[DFT-PBEsol] SnHfO3 (Pm-3m, No. 221): bulk modulus = 182 GPa
[DFT-PBEsol] BaCaZr2O6 (Pmm2, No. 25): bulk modulus = 141 GPa
[DFT-PBEsol] AgCl (P63mc): bulk modulus = 39 GPa; vs measured: AgCl (Fm-3m): bulk modulus 44.1 GPa
[Stillinger-Weber (force field)] Hg2SSe (R3m, No. 160): bulk modulus = 59 GPa